Simulation summary

With PET-OMAD-S (machine-learned potential), we obtain for Mg2Ag2AsP (P4mm) (3 + 3 superlattice) a formation enthalpy of -0.31 eV atom⁻¹.